NaCoPtO4 [Imma], (001) surface, no spin | DFT-r2SCAN (remark: may be polar) | surface energy γ 1.41 J m⁻²
NiCuAl2 [Fm-3m], (110) surface, no spin | DFT-r2SCAN | work function φ 4.75 eV
AlLaN$_{2}$ [P2$_{1}$/c, monoclinic] | DFT-HSE06 | net magnetization 0.00 Bohr magnetons per atom
Ta$_{3}$ScS$_{6}$ [P6$_{3}$/mcm, hexagonal], temperature: 300 | Boltzmann equation in r2SCAN (remark: without scattering by electrons) | orientationally averaged κ$_{lat}$ at room temperature from r2SCAN 22.5 W/m·K | minimum over directions of the lattice thermal conductivity κ$_{l}$ at room temperature from r2SCAN Boltzmann transport 8.10 W/m·K | ratio of largest to smallest principal lattice thermal conductivity at room temperature from the phonon Boltzmann equation at the r²SCAN level 3.67